Computed values

Crystal	Symmetry	System	Theory	Remark	Em (3D) [eV]	Energy of the highest solute–vacancy exchange transition state above the lowest-energy solute–vacancy pair [eV]	Impurity–vacancy binding energy (positive if attractive) [eV]
Re	P63/mmc	Fe migration by the vacancy mechanism, on Re's site, paired with a vacancy of Re	optB86b-vdW on r²SCAN geometries	not checked against measurements	1.63	1.63	0.04